Within r²SCAN, FeGa2Ge (P42nm) is found to have a compression modulus of 115 GPa.
Within r²SCANh, yttrium scandate (YScO3) (R3c, rhombohedral) is found to have a formation energy from the elements of -3.9 eV atom⁻¹.
CdBiAs(010) surface (I2_12_12_1, orthorhombic) was studied in r²SCAN+rVV10, where its vacuum work function equals 4.2 eV.
Within r²SCAN+rVV10, Cu5InTe4 (P4/mmm, tetragonal) is found to have a mass density of 6.25 g/cm³, a decomposition energy ΔEd (compound minus competing phases) of 209 meV per atom, a cohesive energy (E_coh) of 3.30 eV atom⁻¹ and a density of states at the Fermi level of 0.26 per eV per atom.
Al5N4 (P3m1, trigonal) was studied in r²SCAN, where its mass density equals 3.15 g/cm³, its decomposition energy ΔEd (compound minus competing phases) equals 30 meV per atom and its cohesive energy (E_coh) equals 5.54 eV atom⁻¹.
Within r²SCAN, KNaBa2Sr5Si16 (P1, triclinic) (no spin) is found to have a mass density of 3.02 g/cm³ and a cohesive energy (E_coh) of 3.90 eV atom⁻¹.
Within r²SCAN, MgMo2O4 (I-4m2) is found to have a mass density of 6.23 g/cm³, a decomposition energy ΔEd (compound minus competing phases) of 154 meV per atom and a cohesive energy (E_coh) of 5.58 eV atom⁻¹.
HgAs2S4 (P1, triclinic) was studied in r²SCAN, where its mass density equals 4.39 g/cm³, its decomposition energy ΔEd (compound minus competing phases) equals 46 meV per atom and its cohesive energy (E_coh) equals 2.70 eV atom⁻¹.
CsLiMgH4 (Cm, monoclinic) was studied in r²SCAN, where its formation energy from the elements equals -0.3 eV atom⁻¹.
Within r²SCAN, CaLuCo2C2 (P-4m2, tetragonal) is found to have a modulus of rigidity of 61 GPa and a Young's modulus (Y) of 154 GPa.
Cs5Au5HgBi4 (P2/m, monoclinic) was studied in r²SCAN, where its formation energy from the elements equals -0.4 eV atom⁻¹.
BaRuI6 (P-1) was studied in r²SCAN+rVV10, where its mass density equals 5.28 g/cm³, its decomposition energy ΔEd (compound minus competing phases) equals 58 meV per atom and its cohesive energy (E_coh) equals 3.01 eV atom⁻¹.
NbVS3 (P-3) was studied in r²SCAN+rVV10, where its mass density equals 4.56 g/cm³, its decomposition energy ΔEd (compound minus competing phases) equals 73 meV per atom, its cohesive energy (E_coh) equals 5.49 eV atom⁻¹ and its density of states at the Fermi level equals 0.30 per eV per atom.
MnGaO3 (Pnma, orthorhombic) was studied in r²SCAN, where its modulus of rigidity equals 85 GPa and its Young's modulus (Y) equals 224 GPa.
Within r²SCAN+rVV10, (AsF3)(BF3) (P1, triclinic) is found to have a net magnetization of 0.0 μB per atom.
Ba3NiTe4 (Pmmm, orthorhombic) was studied in r²SCAN (remark: the magnetic order is undecided), where its largest atomic magnetic moment equals 0.55 μ_B, its spontaneous magnetization equals 0.02 T, its spin polarization ratio at the Fermi energy (absolute value) equals 43 % and its ferromagnetic stabilization energy relative to the lowest competing magnetic order equals 1 meV per magnetic atom.